Calculated properties

We ran r2SCAN+rVV10 shifted to the HSE06 gap on C26H36N2O4 (P-1) and found that its principal refractive index at 589 nm (axis inclined 36° to c) is 1.55, its real part of the refractive index at 589 nm with the electric field 23° off the a axis is 1.86 and its refractive index at 589 nm for light polarized at 33° to b is 1.96.

When LiBa2OsN4 (P2_1/m) is calculated with r2SCAN meta-GGA, the mean atoms-in-molecules (AIM) basin volume for Li is 3.5 Å3, the mean atoms-in-molecules (AIM) basin volume for Ba is 25.1 Å3, the mean atoms-in-molecules (AIM) basin volume for Os is 13.6 Å3 and the mean atoms-in-molecules (AIM) basin volume for N is 17.6 Å3.

When CsKU2O7 (P4/mmm) is calculated with r2SCAN shifted to the HSE06 gap+SOC, the long-wavelength refractive index is 1.99, the clamped-ion dielectric permittivity ε(∞) is 3.94, the index of refraction at 589 nm is 2.05, the long-wavelength birefringence is 0.008, the refractive-index anisotropy at 589 nm is 0.027 and the constringence is 21.

When Ta2RhAu (P4/mmm) is calculated with r2SCAN meta-GGA, the average QTAIM charge of Ta is 1.03 e, the average QTAIM charge of Rh is -1.07 e and the average QTAIM charge of Au is -1.00 e.

When Y4PBr6 (Pbam) is calculated with r2SCAN+rVV10, the electric field gradient (EFG) Vzz at phosphorus nuclei is 0.50 ×10²¹ V/m² and the P quadrupolar asymmetry parameter ηQ is 0.60.

We ran r2SCAN meta-GGA on SmPtP (P-6m2) and found that its R(450 nm) is 34 %, its R(550 nm) is 42 %, its R(633 nm) is 45 % and its R(650 nm) is 46 %.

We ran r2SCAN meta-GGA on TiW4B6 (Cmmm) and found that its shear modulus of elasticity is 223 GPa, its Young's modulus E is 548 GPa, its ν is 0.23, its ρ is 13 g/cm3, its bulk modulus −V(∂P/∂V) is 337 GPa and its universal elastic anisotropy index is 0.18.

When Co3Ni4Pd (C2/m) is calculated with r2SCAN meta-GGA, the d ln M/d ln V is 0.44 and the bulk modulus −V(∂P/∂V) is 204 GPa.

We ran r2SCAN meta-GGA on SrYON (Pbcm) and found that its formation energy per atom is -2.34 eV/atom.

When RbLi2BiI6 (R-3) is calculated with HSE06 hybrid DFT, the calculated band gap is 3.68 eV.

When SrPb(CN2)Cl2 (Cm) is calculated with r2SCAN meta-GGA, the electric field gradient (EFG) Vzz at strontium nuclei is 0.81 ×10²¹ V/m², the Sr quadrupolar asymmetry parameter ηQ is 0.77, the modulus of the strontium nuclear quadrupole coupling e²Qq/h is 5.96 MHz, the maximum strontium nuclear quadrupole resonance (NQR) frequency is 0.945 MHz, the electric field gradient (EFG) Vzz at lead nuclei is 9.58 ×10²¹ V/m² and the Pb quadrupolar asymmetry parameter ηQ is 0.82.

We ran r2SCAN+U on Ra2NiNpO6 (Fm-3m) and found that its average electron effective mass is 9.00 m0.

We ran HSE06 hybrid DFT on Cs3LiCd2F9 (P-3m1) and found that its calculated band gap in one spin channel is 7.06 eV.

When Sc4RhCu2Zn (R-3m) is calculated with r2SCAN meta-GGA, the resistivity–mean free path product along the worst axis is 13.7 ×10⁻¹⁶ Ω m².

We ran r2SCAN meta-GGA on MgCo4Al8 (I4/mmm) and found that its net magnetic moment μ is 0.12 μB/atom.

We ran r2SCAN+rVV10 on Sr3Ca3SnS8 (R-3m) and found that its splitting of the top two valence bands is 0.00 eV.

When Y5Ir4Au (P4/mmm) is calculated with r2SCAN meta-GGA, the resistivity–mean free path product along the worst axis is 21.1 ×10⁻¹⁶ Ω m².

When Y2ScGa2 (C2/m) is calculated with r2SCAN meta-GGA, the electric field gradient (EFG) Vzz at scandium nuclei is -2.24 ×10²¹ V/m², the Sc quadrupolar asymmetry parameter ηQ is 0.34, the modulus of the scandium nuclear quadrupole coupling e²Qq/h is 11.9 MHz and the maximum scandium nuclear quadrupole resonance (NQR) frequency is 2.52 MHz.

When Sm3Ru2Ge4 (C2/m) is calculated with r2SCAN meta-GGA, the elastic stiffness C46 is 11.8 GPa.

When Zr2AgSn (P4/mmm) is calculated with r2SCAN meta-GGA, the mean atomic volume is 21.0 Å3/atom.

When Lu13Ni6In (R-3m) is calculated with r2SCAN meta-GGA, the 5d-projected electron count per Lu site in the occupied bands is 2.2, the DOS-weighted average of E − EF over occupied Lu 5d states is -1.79 eV, the 4f-projected electron count per Lu site in the occupied bands is 14, the DOS-weighted average of E − EF over occupied Lu 4f states is -4.87 eV, the 3d-projected electron count per Ni site in the occupied bands is 8.9 and the DOS-weighted average of E − EF over occupied Ni 3d states is -2.06 eV.

We ran r2SCAN+U on Ag2CuNiO4 (P2/m) and found that its formation energy per atom is -0.67 eV/atom.

We ran r2SCAN shifted to the HSE06 gap on Rb2TlCd2F7 (I4/mmm) and found that its refractive index at 589 nm (E ⊥ c) is 1.59 and its nc(589 nm) is 1.60.

We ran r2SCAN+SOC on BaBiCuSe3 (P21/m) and found that its spin splitting of the valence band is 0.00 meV, its VB spin-splitting coefficient α is 0.00 eV Å, its spin-splitting energy ΔE (CB) is 0.00 meV and its spin-splitting coefficient αCB is 0.00 eV Å.